DFT results

hydrogen interstitial (H_i) in low-density amorphous InGaZnO$_{4}$, density 4.75 g/cc (number of atoms: 168, sample index: 8) was studied in r2SCAN meta-GGA (remark: a learned potential made the glass; not checked against measurements; the RPA puts such levels lower in energy), where its transition level below conduction band (+1/-1, between each charge's most stable site, counting only the hydride at -1) equals -0.89 eV and its transition level below conduction band (+1/-1, between each charge's most stable site) equals -0.70 eV.